{"formula": "rearranged form of bare monoclinic HfO2(001), then modified (O replaced by 2 Br: 0.9 per nm²)", "case": "recoil ejection of Hf from the surface, kick along the outward normal to the Hf atom, which has 5 Hf-O and 1 Hf-Br bonds to the surface and lies 1.92 Å below the highest atom, 1.06 nm² cell at 0 K, one trajectory after a recoil of 14.96 eV, the departing fragment being the kicked atoms with any ligands that hung on them, less any that have broken away", "xc": "r²SCAN molecular dynamics", "remark": "may be off, as the trajectory didn't conserve energy well", "sphere-projected magnetic moment of the leaving fragment at 14.42 fs [Bohr magnetons]": 0.00, "sphere-projected magnetic moment of the leaving fragment at 26.81 fs [Bohr magnetons]": 0.00, "sphere-projected magnetic moment of the leaving fragment at 43.08 fs [Bohr magnetons]": 0.00, "sphere-projected magnetic moment of the leaving fragment at 60.53 fs [Bohr magnetons]": 0.00, "sphere-projected magnetic moment of the leaving fragment at 78.53 fs [Bohr magnetons]": 0.00, "sphere-projected magnetic moment of the leaving fragment at 101.16 fs [Bohr magnetons]": 0.00}